dissociative attachment process e + PO$_2$H → O + P(O)H⁻ in the gas phase by r²SCAN-D4//ωB97X-D3(BJ) (remark: not checked against measurements) => thermochemical onset at 0 K 4.72 eV
the gas-phase ion-pair formation e⁻ + SiMe3(SH) → SiMe3⁺ + SH⁻ + e⁻ by PBE0-D3(BJ)//ωB97X-D3(BJ) (remark: not checked against measurements) => thermochemical onset at 0 K 7.99 eV
electron-impact dissociative attachment of FeI$_2$(CO)$_3$ gas forming FeI(CO)$_3$ and I⁻ by r²SCAN-D4//ωB97X-D3(BJ) (remark: not checked against measurements; a ground state's spin is unsure) => thermochemical onset at 0 K -1.65 eV
gas-phase dissociative electron attachment e⁻ + InHEt → InH⁻ + C2H5 by r²SCAN-D4//ωB97X-D3(BJ) (remark: not checked against measurements) => thermochemical onset at 0 K 0.43 eV